Computed values

As1 Cd1 P1 (I212121, No. 24) was studied in DFT (r2SCAN), where its first-step gravimetric O2 capacity equals 25.7 %.
Cs2 O13 V5 (I4mm, No. 107) was studied in DFT (r2SCAN), where its bulk elastic modulus equals 19 GPa.